Crystal	Space group	Method	Result
Mg3B2O2	R-3m, no. 166	DFT (r2SCAN)	magnetic moment per atom 0.00 Bohr magnetons per atom
Ba3O(TeO3)2	P2/c	DFT (r2SCAN)	⟨γ⟩_Wulff 0.25 J m⁻²; surface area fraction of the dominant form on the equilibrium crystal shape 52 %; equilibrium morphology flatness 2.14; elongation of the equilibrium crystal habit 1.14; degree of sphericity of the equilibrium crystal habit 0.77; ΔEf (5 nm particle) -2.134 eV atom⁻¹
MgSnAs2	P-4m2, no. 115	r2SCANh	calculated direct band gap 0.78 eV; calculated band gap in the presence of spin-orbit coupling 0.69 eV; volumetric mass density 4.45 g/cm^3; energy above the lowest-energy combination of other phases 21 meV per atom
WMoTe4	Pm	vdW-DF-cx	E_f -0.16 eV atom⁻¹